Calculated properties

Calculations on LiZnPO4·H2O in Pna21 with r²SCAN yield an average on-site IFC (Li) of 84 N/m, an average on-site IFC (Zn) of 196 N/m, an average on-site IFC (H) of 281 N/m, an average on-site IFC (P) of 1020 N/m and an average on-site IFC (O) of 395 N/m.

With r²SCAN, we obtain for clinohedrite (CaZnSiO4·H2O) an average on-site IFC (Ca) of 142 N/m, an average on-site IFC (Zn) of 188 N/m, an average on-site IFC (H) of 234 N/m, an average on-site IFC (Si) of 730 N/m and an average on-site IFC (O) of 331 N/m.

Calculations on Ca1 O3 Zr1 in Cmcm with r²SCAN yield an average on-site IFC (Ca) of 128 N/m, an average on-site IFC (Zr) of 356 N/m and an average on-site IFC (O) of 175 N/m.

Calculations on Cu2 O5 Pr2 in Pbam with r²SCAN yield an average on-site IFC (Pr) of 173 N/m, an average on-site IFC (Cu) of 248 N/m and an average on-site IFC (O) of 152 N/m.

With r²SCAN, we obtain for Cu3 Se1 Te3 V1 in R3m an average on-site IFC (Cu) of 87 N/m, an average on-site IFC (V) of 238 N/m, an average on-site IFC (Te) of 139 N/m and an average on-site IFC (Se) of 148 N/m.

With r²SCAN, we obtain for Ba4 Ga1 O8 Ta1 in Cmmm an average on-site IFC (Ba) of 115 N/m, an average on-site IFC (Ga) of 210 N/m, an average on-site IFC (Ta) of 487 N/m and an average on-site IFC (O) of 152 N/m.

Calculations on Cl1 O4 Pb1 Re1 in Pmn21 with r²SCAN yield an average on-site IFC (Pb) of 55 N/m, an average on-site IFC (Re) of 1241 N/m, an average on-site IFC (O) of 302 N/m and an average on-site IFC (Cl) of 41 N/m.

Calculations on Y3BiO7 in P-1 with r²SCAN yield an average on-site IFC (Y) of 214 N/m, an average on-site IFC (Bi) of 490 N/m and an average on-site IFC (O) of 175 N/m.

With r²SCAN, we obtain for C2 F3 Li1 N4 Pr2 in C2/c an average on-site IFC (Li) of 36 N/m, an average on-site IFC (Pr) of 212 N/m, an average on-site IFC (C) of 882 N/m, an average on-site IFC (N) of 499 N/m and an average on-site IFC (F) of 95 N/m.

With r²SCAN, we obtain for P1 S1 Tm1 in Pnma an average on-site IFC (Tm) of 139 N/m, an average on-site IFC (P) of 152 N/m and an average on-site IFC (S) of 136 N/m.

With r2SCAN+rVV10, we obtain for BPSe4 in I222 an average on-site IFC (B) of 208 N/m, an average on-site IFC (P) of 304 N/m and an average on-site IFC (Se) of 151 N/m.

Calculations on Cr1 O6 Ta1 Zr1 in P42nm with r2SCAN+U yield an average on-site IFC (Cr) of 320 N/m, an average on-site IFC (Zr) of 322 N/m, an average on-site IFC (Ta) of 451 N/m and an average on-site IFC (O) of 223 N/m.